Simulation summary

Q: What does HSE06 on r2SCAN geometries give for an In atom (bonded to 5 O at 2.04 to 2.31 Å) in amorphous InGaZnO4 of low density (5.24 g/cm³) (defect-free, quenched sample 4) (remark: such values missed their lab check, which had only other elements; a learned potential made the glass)?
A: The quadrupole coupling C_Q of ¹¹⁵In is -398 MHz.

Task: estimate the DFT-HSE06 result for an O vacancy with one extra N atom near the interface between (001)-oriented bixbyite In2O3 and an amorphous Al2O3 overlayer (0.0 Å away from interface 1, within the bixbyite In2O3) (remark: one site in one model).
Answer: net spin moment (charge state -1) 0.00 μB, length of the N atom's shortest bond, to Al (charge state -1) 1.871 Å and intrinsic atomic orbital (IAO) charge of the N atom (charge state -1) -1.01 e

Q: What does optB88-vdW//rev-vdW-DF2 give for the reaction CH3C(CH)CH3* → CH3C(C)CH3* + H* on Ru(10-11) (remark: the same calculation in rev-vdW-DF2 missed its lab check)?
A: The activation barrier from the adsorbed reactant is 0.16 eV.

Q: What does rev-vdW-DF2//r2SCAN+rVV10 give for the reaction C (adatom) + Si (top layer) → C (top layer) + Si (adatom) (an adatom's exchange into the top layer) on 2×1-reconstructed clean Si(001) (2.36 nm² surface cell) (remark: not checked against measurements)?
A: The activation barrier is 0.88 eV and the reverse barrier is 1.40 eV.

Q: What does harmonic transition-state theory on RPBE//rev-vdW-DF2 give for the reaction AlH(acac)* → Al(acac)* + H* on Mo(110) (acac: acetylacetonate) (remark: no saddle, as the path falls straight to the products)?
A: The log10 of the forward rate constant in s⁻¹ (200 °C) is 11.0, the log10 of the forward rate constant in s⁻¹ (300 °C) is 11.3, the log10 of the forward rate constant in s⁻¹ (400 °C) is 11.5 and the log10 of the backward rate constant in s⁻¹ (300 °C, per site at unit coverages) is 9.5.

Task: estimate the RPBE//rev-vdW-DF2 result for the reaction CH2C* → CH2* + C* on Si-terminated TiSi(210) (axes b < c < a).
Answer: activation barrier from the adsorbed reactant 1.92 eV

Q: What does r2SCAN+rVV10 on rescaled rev-vdW-DF2 geometries give for Sb-doped Cu(110) (one substitutional Sb in the topmost layer) (remark: the same calculation in rev-vdW-DF2 missed its lab check on pure metals)?
A: The substitution energy (Sb taken from gaseous SbH3 minus 3/2 H2, Cu returned to solid Cu) is -2.83 eV and the segregation energy (from the like site 3.7 Å deep, negative if this site is favored) is -2.22 eV.

Task: estimate the PBEsol at r2SCAN's lattice result for Sn on Ge's site next to interstitial H in zinc-blende SiGe [F-43m] (an ordered alloy, charge -1, C3v symmetry, local vibrational mode: the highest of 4, mainly a stretch of Si-H) (remark: the cell may be too small; rough, as the stretch pulls hard on its neighbours).
Answer: harmonic wavenumber (64-site cell, one k-point) 1387 cm-1

Task: estimate the ωB97M-V without VV10//ωB97X-D3(BJ) result for gaseous WHF (name: fluorohydridotungsten) (remark: not checked against measurements).
Answer: mean static electronic polarizability 7.49 Å³

Q: What does DFT-r2SCAN give for 6.25 cat.% La-doped tetragonal (P42/nmc) HfO2 with charge-compensating vacancies on 1.56% of the oxygen sites and the dopants filling consecutive cation planes perpendicular to the c axis of the polar phase (no applied stress or strain, modeled with a Hf30La2O63 cell) (remark: not checked against measurements; the tetragonal cell is distorted, and is tetragonal only on average)?
A: The calculated band gap (counting any defect levels) is 4.72 eV.

Task: estimate the RPBE//r2SCAN+rVV10 result for the reaction O-H* + (O)2AlCl* → (O)3Al* + HCl (later ligand exchange; following O-H* + AlCl3 → O-AlCl2* + HCl and then O-H* + O-AlCl2* → (O)2AlCl* + HCl; the grafted Al is bonded to two O and one OH of the surface) on amorphous SiO2 with 4.1 OH per nm² (1.45 nm² cell) (remark: r2SCAN+rVV10 missed its lab check on barriers; one patch of a glass that a learned potential made).
Answer: activation barrier 0.98 eV, reverse barrier (from the adsorbed products) 0.00 eV and overall barrier (largest rise from any state to a later one, desorption included) 1.18 eV

Task: estimate the scalar-relativistic r2SCAN result for an isolated neutral Be–Sb atom pair (most stable electronic state found).
Answer: highest occupied orbital energy (0.9 Å apart) -6.87 eV, highest occupied orbital energy (1 Å apart) -6.73 eV, highest occupied orbital energy (1.1 Å apart) -6.59 eV, highest occupied orbital energy (1.2 Å apart) -6.33 eV, highest occupied orbital energy (1.3 Å apart) -6.03 eV and highest occupied orbital energy (1.4 Å apart) -5.75 eV

Task: estimate the B2GP-PLYP-D3(BJ)//ωB97X-D3(BJ) result for the gas-phase dissociative electron attachment e⁻ + WCp(CO)(NO) → W(CO)(NO)⁻ + Cp (remark: not checked against measurements; a ground state's spin is unsure).
Answer: thermochemical threshold energy at 0 K 3.86 eV

Task: estimate the ωB97M-V//ωB97X-D3(BJ) result for the gas-phase dissociative electron attachment e⁻ + GaMe(SMe) → GaMe + SMe⁻ (remark: not checked against measurements).
Answer: thermochemical threshold energy at 0 K -0.06 eV

Task: estimate the DFT-r2SCAN result for the O-site N dopant in amorphous InGaZnO (In/Ga/Zn = 1/3/2) (oxygen site, original nearest neighbors: Ga 1.84 Å, Zn 1.89 Å, In 2.16 Å) (remark: a learned potential made the glass; not checked against measurements, and a related check on crystals missed; a single hole may be bound too weakly; one site in one model; may include the glass's own relaxation).
Answer: transition level below conduction band (+1/0) 1.28 eV, transition level below conduction band (0/-1) 0.46 eV, transition level above valence band (+1/0) 0.35 eV and transition level above valence band (0/-1) 1.17 eV

Q: What does DFT-PBEsol give for LuGe2 [Cmcm] (r²SCAN meta-GGA geometry, axes labelled b, a, c from longest to shortest)?
A: The ballistic conductance per area (across the (001) plane) is 0.716 ×10¹⁵ S/m², the ballistic conductance per area (across the (100) plane) is 0.611 ×10¹⁵ S/m², the ballistic conductance per area (across the (010) plane) is 0.394 ×10¹⁵ S/m², the ballistic conductance per area (across the (110) plane) is 0.604 ×10¹⁵ S/m², the ballistic conductance per area (across the (101) plane) is 0.641 ×10¹⁵ S/m² and the ballistic conductance per area (across the (011) plane) is 0.705 ×10¹⁵ S/m².

Task: estimate the r2SCAN+rVV10 result for MoO2Cl2 adsorbed on Si(111) with monolayer CH3 termination of the top Si atoms (intact molecule, surface coverage 0.87 nm^-2) (remark: the gap nearly closes, so it's sensitive to the cell and method).
Answer: shortest nonbonded distance from adsorbate Mo to surface C 3.66 Å, largest change in Mo-Cl bond length on adsorption 0.009 Å and largest change in Mo-O bond length on adsorption 0.007 Å

Q: What does DFT-r2SCAN give for P21/c ZrO2 with 6.25% of the cations replaced by Ca and 6.25% by W (zero stress, one Zr28Ca2W2O64 special quasirandom structure (SQS))?
A: The mean static permittivity (at fixed strain) is 21.5, the lowest principal static permittivity (at fixed strain) is 17.4, the middle principal static permittivity (at fixed strain) is 22.9 and the highest principal static permittivity (at fixed strain) is 24.2.

Task: estimate the CCSD(T)//ωB97X-D3(BJ) result for gaseous InO2 (name: indium dioxide) (remark: not checked against measurements).
Answer: vertical ionization energy 9.98 eV, vertical electron affinity 3.58 eV, adiabatic electron affinity 3.70 eV and anion vertical detachment energy 3.79 eV

Task: estimate the r2SCAN+rVV10 result for antipolar orthorhombic (Pbca) Hf0.5Zr0.5O2 with Y on 3.12% of the cation sites, Sc on 3.12% of the cation sites and compensating vacancies on 1.56% of the O sites (stress-free, one quasi-random Hf15Zr15YScO63 cell) (remark: not checked against measurements).
Answer: energy relative to the polar Pca21 phase -13.2 meV per formula unit

Q: What does DFT-r2SCAN give for a Ga atom (bonded to 4 O at 1.83 to 1.90 Å) in amorphous Ga2O3 (melt-quench model no. 2, without defects) (remark: such values missed their lab check; a learned potential made the glass)?
A: The quadrupole coupling C_Q of ⁷¹Ga is -18.1 MHz and the field-gradient asymmetry η is 0.33.

Task: estimate the DFT-r2SCAN result for amorphous indium gallium zinc oxide (In:Ga:Zn = 4:2:3 in atomic ratio) with interstitial fluorine (fluoride site at q = -1, bond lengths F–Zn 2.04 Å and F–In 2.13 Å, EF at the CBM, referenced to ½F2) (remark: a learned potential made the glass; not checked against measurements; one site in one model).
Answer: formation energy (charge -1) -2.98 eV

Q: What does transition-state theory on r2SCAN+rVV10 give for the reaction [CHO2]* + HfCl4 → Cl* + [CHO2]HfCl3* at a full inhibitor layer of HCOOH (bound by HCOOH + OH* → CHO2* + H2O; 6.7 per nm²), less one molecule per cell, on amorphous HfO2 with 6.7 OH per nm² (1.19 nm² cell, gas at 10 Pa) (remark: not checked against measurements; from a constrained structure, not a true saddle; one patch of a glass that a learned potential made; with estimated vibrations)?
A: The log10 of the prefactor of the reaction from the adsorbed state in s⁻¹ (250 °C) is 13.1 and the log10 of the rate constant of the reaction from the adsorbed state in s⁻¹ (250 °C) is 9.8.

Q: What does transition-state theory on optB88-vdW//r2SCAN+rVV10 give for tetrakis(dimethylamido)zirconium adsorbed on a-Si3N4 slab terminated by NH2 (4.3 nm⁻²) and NH (4.3 nm⁻²) (surface cell area 1.16 nm², p = 10 Pa) (remark: not checked against measurements; one patch of a glass that a learned potential made; the slab has a lower form)?
A: The log10 of the equilibrium fractional coverage by the intact molecule, ignoring reactions (250 °C) is -4.9.